DFT results

- α-quartz SiO2 (P3221), F on O's site next to Ge on Si's site, charge 0, C1 symmetry: PBEsol at r2SCAN's lattice bond length F-Si (at the defect) 1.582 Å